First-principles data

When LaO3Sb (P21/m) is calculated with G0W0 from r2SCAN, before the exciton, the theoretical QP gap E_g (G₀W₀, no e–h interaction) is 3.67 eV.
We ran HSE06 with spin-orbit coupling where it matters, at 300 K on Cu2MgS2Se2Si (C2) and found that its density of states effective mass of holes calculated with the HSE06 hybrid functional is 1.15 mₑ.
We ran r2SCAN on interstitial H in SrNiGe3 (I4mm) and found that its single-atom hydrogen binding energy in the host is -0.48 eV, its ΔV on adding one H atom is 3.9 Å^3 and its M_tot(host cell + one H atom) − M_tot(host cell) is 0.00 μB.
When As12Ge8P4PtZn7 (P1) is calculated with r2SCAN, the density is 5.36 g cm⁻³, the energy relative to the most stable decomposition products is 72 meV per atom, the cohesive energy is 3.18 eV per atom and the D(E_F) is 0.24 per eV per atom.
We ran r2SCAN on InNTi4 (P63/mmc) and found that its density is 5.62 g cm⁻³, its energy relative to the most stable decomposition products is 156 meV per atom, its cohesive energy is 5.03 eV per atom and its D(E_F) is 0.70 per eV per atom.
When SSb2Se2 (R-3m) is calculated with r2SCAN+D4, the ΔE_vac across an isolated layer is 0.00 eV.
When BFMg2O3 (Pnma) is calculated with r2SCAN, the formation energy per atom is -3.10 eV per atom.
When Co5Fe2 (C2/m) (compare: elements) is calculated with LDA, the theoretical Kohn–Sham gap in the local-density approximation (LDA) is 0.00 eV.
When GaN4PZn2 (I-4) is calculated with r2SCAN, the G is 110 GPa and the Young's modulus E is 279 GPa.
We ran r2SCAN+rVV10 on C3ReY3 (Cmcm) and found that its B_0 is 132 GPa.
When the (211) surface of Fe7Os (Im-3m) is calculated with r2SCAN, the surface energy is 2.69 J m⁻².
We ran r2SCAN on GaPt3Sc4 (R-3m) and found that its magnetization M is 0.00 μ_B/atom.